DFT results

Compound, Symmetry, System, Theory, Remark, Surface energy [J/m²]
SrCuAs, P-6m2, "(11-20) surface, 10.4 Å film", PET-OMat-S (machine-learned potential), -, 0.83
(001) monoclinic Al2GeLa8 surface, C2/m, 13.4 Å film, HISS, doubtful: it includes the strain energy of another functional's geometry, 0.88
(010) monoclinic Au2In2Sn surface, P2_1/m, 9.4 Å film, HISS+SOC, doubtful: it includes the strain energy of another functional's geometry, 0.76
(001) orthorhombic CoMo5Ta6 surface, Immm, 13.5 Å film, MACE-MPA-0 (machine-learned potential), -, 2.83
LiInSe2, R-3m, "(10-10) surface, 11.2 Å film", r2SCAN meta-GGA, -, 0.85
(100) tetragonal Co2Ge2Zr surface, I4/mmm, 5.7 Å film, HISS+SOC, doubtful: it includes the strain energy of another functional's geometry, 2.41
AgNiO2, C2/m, "(100) surface, 5.2 Å film", DFT (PBEsol), -, 0.28
(100) monoclinic Hf2Ni2Zn3 surface, C2/m, 8.2 Å film, HISS+SOC, doubtful: it includes the strain energy of another functional's geometry, 2.07
(110) tetragonal Al5NiPd4 surface, P4/mmm, 6.3 Å film, BEEF-vdW, doubtful: it includes the strain energy of another functional's geometry, 1.34
(11-20) rhombohedral HfN2Zn surface, R-3m, 6.6 Å film, HSE06 hybrid DFT, -, 1.17
(110) cubic AuCuSn surface, F-43m, 8.6 Å film, DFT (PBEsol), -, 0.90
(11-20) rhombohedral IPSrZr surface, R3m, 4.0 Å film, DFT (PBEsol), -, 0.75